Compound & Symmetry & System & Functional & Remark & Result & experiment \\
\hline
ZrRu$_4$Al$_3$ & P4/mmm & - & r2SCAN+rVV10 & - & volume per atom 14.2 A^3/atom & - \\
Ba$_3$Al$_2$Zn & P4/mmm & - & DFT-HSE06 & - & volume per atom 35.6 A^3/atom & - \\
Al$_3$ZnP$_2$ & C2/m & - & DFT-PBEsol & - & average nearest-neighbor distance around Al (CN = 6) 2.707 Å; average nearest-neighbor distance around Zn (CN = 6) 2.625 Å & - \\
LiC$_2$O$_2$ & C2/m & biaxially strained by +2% in the (010) plane & HISS & - & lowest Γ-point phonon frequency excluding acoustic modes (imaginary reported as negative) 87.67 cm-1 & - \\
Cs$_3$TaSe$_2$Po$_2$ & Fmm2 & - & DFT-r2SCAN & - & static ε$_r$ 7.3 & - \\
Mg$_2$Zn$_2$SnGeO$_8$ & C2/m & - & rigid-ion Morse (force field) & - & volume per atom 10.9 A^3/atom & - \\
WNi3Cd2 & P4/mmm & - & DFT-HSE06 & - & volume per atom 14.1 A^3/atom & - \\
Mg$_3$ZnO$_4$ & Pmm2 & under an applied pressure of 16 GPa & DFT-r2SCAN & - & volume per atom 10.1 A^3/atom & - \\
YCu & P6$_3$/mmc & - & MACE-MPA-0 (machine-learned potential) & - & lowest Γ-point phonon frequency excluding acoustic modes (imaginary reported as negative) 13.20 cm-1 & - \\
Nb$_2$RuZn & P4/mmm & - & DFT-r2SCAN & - & volume per atom 16.0 A^3/atom & - \\
Pt$_2$Si & Immm & - & HISS & - & computed band gap E$_g$ 0.00 eV & - \\
BaMgAu$_2$Ga$_2$ & P-3m1 & - & DFT-r2SCAN & doubtful & Drude plasma energy ħω_p along the c axis 0.962 eV; ρλ along the c-axis 294.0 10⁻¹⁶ Ω m² & - \\
Ca2LaNbO6 & R3 & +1% biaxial strain in the (0001) plane & DFT-PBEsol & - & strain energy 2.144 meV per atom; average in-plane normal stress (+ tensile, − compressive) 2.428 GPa & - \\
V$_2$Fe & P-3m1 & under an applied pressure of 5 GPa & DFT (LDA) & - & near-Fermi-level density of states (DOS, window half-width ≈ 0.2 eV) 0.596 states/eV per atom & - \\
TaV4CN4 & P3m1 & - & DFT-r2SCAN & - & bulk resistivity at room temperature 39.6 micro-ohm cm & - \\
SrCaYAgSe$_4$ & P2/m & - & DFT-HSE06 & - & E$_f$ -1.79 eV atom⁻¹ & - \\
Ga$_2$PAs & P3m1 & - & DFT-PBEsol & - & computed band gap E$_g$ 0.76 eV & GaP0.5As0.5 (alloy, F-43m): band gap = 2.05 eV \\
Ba$_2$SbNbO$_6$ & C2/m & - & DFT-r2SCAN & - & lowest Γ-point phonon frequency excluding acoustic modes (imaginary reported as negative) -203.0 cm-1; mean electronic dielectric constant ε$_∞$ 6.167; n$_{avg}$ (long-wavelength limit, mean over directions) 2.483 & - \\
Hf$_2$C & P4$_2$/mnm & - & DFT-HSE06 & - & near-Fermi-level density of states (DOS, window half-width ≈ 0.2 eV) 0.396 states/eV per atom & - \\
CdHgZn$_6$Se$_8$ & P3m1 & - & Stillinger-Weber (force field) & - & volume per atom 24.0 A^3/atom & - \\
SnHgS$_2$ & P3m1 & - & DFT-HSE06 & doubtful: it relaxed to a cell whose proportions differ from the given one's by over 8% & volume per atom 30.5 A^3/atom & - \\
SrMg2Ti2O7 & Imm2 & -2% uniaxial strain along [100] & DFT-r2SCAN & - & first-shell Mg bond distance (max.) 2.260 Å; average strain perpendicular to the loading direction 0.839 % & - \\
Ca$_3$GeF$_2$ & Cmcm & - & DFT-HSE06 & - & Debye temperature from elastic constants 357.1 K & - \\
InAl2GaAs2Sb2 & Pm & +0.75% biaxial strain in the (010) plane & PET-OMAD-S (machine-learned potential) & - & lowest Γ-point phonon frequency excluding acoustic modes (imaginary reported as negative) 37.97 cm-1 & - \\
K$_2$AuCuSe$_2$ & C2/m & - & DFT-PBEsol & - & computed band gap E$_g$ 1.21 eV & - \\
InGa$_3$N$_3$Sb & P3m1 & - & PET-MAD-S 1.6 (machine-learned potential) & doubtful: the cell is unstable against strain in DFT & c$_{44}$ 8.68 GPa; Poisson's ratio ν$_H$ in the Hill approximation 0.329 & - \\
In$_3$AlP$_2$Sb$_2$ & P3m1 & using the Ga$_3$AlP$_2$Sb$_2$ cell parameters & DFT-PBEsol & - & lowest Γ-point phonon frequency excluding acoustic modes (imaginary reported as negative) -32.29 cm-1 & - \\
Ni$_3$ZnC & Pm-3m & biaxially strained by -0.8% in the (001) plane & DFT-r2SCAN & - & computed band gap E$_g$ 0.00 eV & - \\
delafossite PdCoO$_2$ & R-3m & - & DFT-HSE06 & - & volume per atom 10.2 A^3/atom & - \\
InAl2GaO6 & Cm & - & G0W0+BSE & - & refractive index at 589 nm including excitonic effects 1.815 & - \\
InGa$_5$AlAs$_7$ & R3m & - & DFT-HSE06 & - & E$_f$ -0.46 eV atom⁻¹ & - \\
TiPdNiGa & F-43m & - & DFT (LDA) & - & near-Fermi-level density of states (DOS, window half-width ≈ 0.2 eV) 0.813 states/eV per atom; average Fermi velocity 2.839 10⁵ m/s & - \\